{"compound": "Si(111) with one H on each top Si atom", "system": "etch step (*Si)3SiH + HF(g) → (*Si)2SiHF + *SiH (HF breaking the Si-Si back bond), 1.15 nm^2 surface supercell", "method": "ωB97M-V//r²SCAN+rVV10", "remark": "r2SCAN+rVV10 missed its lab check on barriers", "forward activation barrier starting from the adsorbed reactant [eV]": 2.06, "energy of the transition state relative to the isolated reactants [eV]": 1.95, "E_a,rev [eV]": 2.28}
{"compound": "low-cristobalite SiO2(101) carrying 4.9 single silanol (≡Si–OH) sites per nm²", "system": "etch step (*O)3Si(NH2) + HF(g) + H2O(g) → (*O)3SiF + H2O(g) + NH3(g) (HF replacing NH2, with H2O as the proton's relay), supercell cross-section 1.63 nm²", "method": "HSE06-D3(BJ)//r²SCAN+rVV10 with a CCSD(T) cluster correction", "remark": "r2SCAN+rVV10 missed its lab check on barriers", "E(TS) − E(adsorbed reactants) [eV]": 0.66, "E(TS) − E(separated reactants) [eV]": -0.53, "reverse barrier from the adsorbed products [eV]": 1.25, "effective activation energy E_a,eff (largest rise from any state to any subsequent state, desorption included) [eV]": 1.17}
{"compound": "unpassivated, adsorbate-free Ge(001) surface, 2×1", "system": "reaction BH3(g) → BH2* + H* (dissociative adsorption) at neighbouring atoms of two dimers in one row (bare Ge and bare Ge), periodic surface cell, 2.56 nm²", "method": "RPBE//r²SCAN+rVV10", "remark": "r2SCAN+rVV10 missed its lab check on barriers", "surface reaction barrier from the adsorbed reactant, E_act [eV]": 0.66, "apparent activation energy (TS relative to the separated reactants) [eV]": -0.21, "reverse reaction barrier [eV]": 0.36}
{"compound": "clean (100) surface of TiN", "system": "reaction MoCl5 → MoCl4* + Cl* at a full inhibitor layer of butyltrihydroxysilane (bound by Si(nBu)(OH)3 → SiC4H11O3* + ½ H2; 5.6 per nm²), less one molecule per cell,, simulation cell cross-section 1.78 nm²", "method": "optB88-vdW//r²SCAN+rVV10", "remark": "not checked against measurements; an unconfirmed saddle; the adsorbed precursor is ionized, so this holds only at about one per cell", "E_TS − E_IS, with the adsorbed state as initial state (IS) [eV]": 0.53}
{"compound": "a-Si3N4 with coverages of 4.3 nm⁻² for F and 4.3 nm⁻² for NH", "system": "etch step (*N)SiF3 + HF(g) + NH3(g) → *NH + NH3(g) + SiF4(g) (HF breaking the last Si-N back bond, with NH3 as the proton's relay; once the site has reacted with 2 HF), Si center with bond distances of 1.57, 1.58 and 1.58 Å to F and 1.67 Å to N before reaction, 1.67 Å bond cleaved, 1.16 nm² simulation cell", "method": "RPBE//r²SCAN+rVV10", "remark": "r2SCAN+rVV10 missed its lab check on barriers; its edge-sharing tetrahedra may be unusually reactive; one patch of a glass that a learned potential made; one site of one small amorphous model; the surface is metastable, as it has a lower form", "E(TS) − E(adsorbed reactants) [eV]": 0.89, "E(TS) − E(separated reactants) [eV]": 0.29, "reverse barrier from the adsorbed products [eV]": 1.05, "effective activation energy E_a,eff (largest rise from any state to any subsequent state, desorption included) [eV]": 0.89}
{"compound": "Si0.5Ge0.5(001)-(2×1) at the Si in-plane lattice parameter (ε = −2.0%), otherwise clean", "system": "reaction H* + H* → H2(g) (recombinative desorption) at neighbouring atoms of two dimers in one row (Si-H and Ge-H), periodic surface cell, 2.36 nm²", "method": "rev-vdW-DF2//r²SCAN+rVV10", "remark": "r2SCAN+rVV10 missed its lab check on barriers; a higher saddle may lie on the way; one random arrangement of the alloy", "ΔE‡ [eV]": 1.79, "reverse barrier from the adsorbed products [eV]": 0.58}
{"compound": "amorphous HfO2 with 6.7×10¹⁴ OH/cm²", "system": "reaction [C5H7O2]* + Hf(NEtMe)4 → NEtMe* + [C5H7O2]Hf(NEtMe)3* (Hf(NEtMe)4 = tetrakis(ethylmethylamido)hafnium) at a full inhibitor layer of acetylacetone (enol) (bound by Hacac + OH* → C5H7O2* + H2O; 3.3 per nm²), less one molecule per cell,, simulation cell cross-section 1.19 nm²", "method": "ωB97M-V//r²SCAN+rVV10", "remark": "not checked against measurements; crowded by its periodic images; from a constrained structure, not a true saddle; one patch of a glass that a learned potential made", "E_TS − E_IS, with the adsorbed state as initial state (IS) [eV]": 2.28}
{"compound": "GaN(10-10), outermost Ga atoms each bonded to one NH2, outermost N atoms each bonded to one H", "system": "reaction N-H* + HfCl4 → N-HfCl3* + HCl (first ligand exchange), periodic surface cell, 0.99 nm²", "method": "ωB97M-V//r²SCAN+rVV10", "remark": "r2SCAN+rVV10 missed its lab check on barriers; a higher saddle may lie on the way", "surface reaction barrier from the adsorbed reactant, E_act [eV]": 1.05, "apparent activation energy (TS relative to the separated reactants) [eV]": -1.56, "reverse barrier from the adsorbed products [eV]": 0.44, "E_a,overall incl. desorption (largest energy increase from any state to a later one) [eV]": 2.23}
{"compound": "a-SiOₓ (x = 1.75, Si40O70 model)", "system": "reaction Si-O + NH3 → Si-NH2 + H-O of one molecule with one Si-O bond, bond with the minimum transition-state energy among those sampled", "method": "r²SCAN on r²SCAN+rVV10 geometries", "remark": "barely checked against measurements; the glass is a bond-switching model; probably about 0.2 eV too low, to judge by coupled cluster on molecules", "reaction barrier measured from the molecule's most stable state beside the bond [eV]": 1.01}
{"compound": "clean (0001) surface of Co", "system": "reaction MoCl3* → MoCl2* + Cl* (further dissociation; following MoCl5 → MoCl4* + Cl* and then MoCl4* → MoCl3* + Cl*; the grafted Mo is bonded to five Co of the surface), periodic surface cell, 0.84 nm²", "method": "RPBE//r²SCAN+rVV10", "remark": "not checked against measurements; the reference surface isn't in its lowest form", "activation barrier from the start of the path [eV]": 0.13, "reverse reaction barrier [eV]": 0.09}